Calculated properties

Formula  Space group  Theory  Remark  Directional harmonic mean hole mass ⟨1/mh*⟩⁻¹ [mₑ]
trigonal Pb2SnSeTe2  P3m1, No. 156  HISS+SOC  doubtful: the gap is so narrow that the bands may be inverted  0.060